Computed values

TlCdSbCl6 (P312) was studied in DFT-LDA, where its conduction-band effective mass equals 1.04 mₑ. K2IBr3 (C2/m) was studied in hybrid DFT (HSE06), where its conduction-band effective mass equals 0.78 mₑ. ZrPbO4 (I-4m2) was studied in AK13, where its conduction-band effective mass equals 0.75 mₑ. Within rev-vdW-DF2, Ba2CaMgZn2Se6 (C2/m) is found to have a conduction-band effective mass of 0.42 mₑ. Hg3MoN4 (Pmn2_1) was studied in HISS, where its conduction-band effective mass equals 0.97 mₑ. Ga4TeS3H4 (P1) was studied in GLLB-SC, where its conduction-band effective mass equals 0.36 mₑ. SrPbO3 (R-3) was studied in DFT-LDA, where its conduction-band effective mass equals 0.34 mₑ. YSbO4 (I4_1/a) was studied in r2SCAN+D3(BJ), where its conduction-band effective mass equals 0.43 mₑ. MgLi2SnS4 (I-42m) was studied in DFT (PBEsol), where its conduction-band effective mass equals 0.32 mₑ. Hf2Rh2AsP (P-4m2) was studied in DFT-LDA, where its conduction-band effective mass equals 0.23 mₑ. Within DFT (r2SCAN), Ba2Ag2Bi2Se5S (Pm) is found to have a conduction-band effective mass of 0.34 mₑ. Within r2SCAN+D4, AgAl2Se3I (Cm) is found to have a conduction-band effective mass of 0.21 mₑ. Within DFT (PBEsol), Mg3Hg2Te5 (R3m) is found to have a conduction-band effective mass of 0.05 mₑ. Within WC, In2CN2O2 (P6_3/mmc) is found to have a conduction-band effective mass of 0.43 mₑ. K4InI5 (I4/m) was studied in GAM, where its conduction-band effective mass equals 0.46 mₑ. Within GLLB-SC, BeCd3STe3 (P3m1) is found to have a conduction-band effective mass of 0.14 mₑ.